C6 Gd1 Rh1 (P-62m)
functional: r2SCAN
remark: the magnetic order is undecided
net spin moment: 0.0 μB per atom